Computed values

- Ba3Bi2O6 (space group I4/mmm): DFT-r2SCAN density 7.23 g/cm³, energy above competing phases 42 meV/atom, cohesive energy 4.70 eV/atom
- Ti3W13 (space group #38): DFT-r2SCAN bulk modulus 272 GPa
- CeAuZn (space group #62): DFT-r2SCAN (remark: the magnetic order is undecided) largest atomic moment 1.01 μB, magnetisation 0.00 T, size of the spin polarisation at Fermi level 0.00 %, lead of parallel spins over the best other order 0.0 meV per magnetic atom
- Mg2NF (space group #141): G0W0@r²SCAN, before the exciton calculated band gap by G0W0, before the exciton 4.69 eV